DFT results

compound	space group	method	formation enthalpy [eV per atom]
Zn2HgCdSe4	Cm, No. 8	r2SCAN	-0.65
CuBaGe3	I4mm, No. 107	HSE06	-0.35
Pt3Pd3Ag3AlIn2	Cmm2	HSE06	-0.51
TaTlRb2Se4	I-42m, No. 121	r²SCAN+D3(BJ)-ATM	-1.12